First-principles data

Calculations on Na_Hf in zircon-type HfSiO4 (25% Na) with r2SCAN meta-GGA yield a net spin magnetization integrated over the cell of 2.999 μB and a maximum spin magnetic moment on a single atom of 0.440 μB.
With GGA-PBEsol, we obtain for the Co-Au-Ag-Sn compound CoAuAgSn2 (P3m1, trigonal) a ΔH_f of 0.0 eV per atom.
With HSE06 hybrid DFT, we obtain for a (010)-oriented film of yttrium aluminum oxide YAlO3 (about 11 Å thick (on the ordered crystal's own axes), with Se for the outermost O) a calculated lowest direct bandgap of 1.756 eV.
With WC, we obtain for the (110) surface of Ag-Cu compound AgCu9 (Pmmm, orthorhombic) (4.2 Å film) (remark: doubtful: it includes the strain energy of another functional's geometry) a surface energy per unit area of 1.8 J m⁻².
Calculations on the (110) surface of Sc-Pd-Ag compound Sc2PdAg (Fm-3m, cubic) (7.0 Å film) with GGA-PBEsol yield a surface energy per unit area of 1.3 J m⁻².
With r2SCAN+SOC, we obtain for the (001) surface of TaPt (Pmma) (9.9 Å film) a surface energy per unit area of 2.5 J m⁻².
Calculations on Fe_Sn in ordered SnSi1.5Ge1.5C (C2, monoclinic) (1 in 6) with GGA-PBEsol yield a DOS within ~0.4 eV of E_F of 0.244 states/eV per atom, a spin polarization near the Fermi level of -18.38 %, a net spin magnetization integrated over the cell of 1.929 μB and a maximum spin magnetic moment on a single atom of 1.752 μB.
With SevenNet-l3i5+D3(BJ) (machine-learned potential), we obtain for an ultrathin sheet of vanadium cadmium bromide V2CdBr6 (C2/m, monoclinic) (2 layers) (remark: not the ground state) a cleavage energy E_cl of 0.2 J m⁻².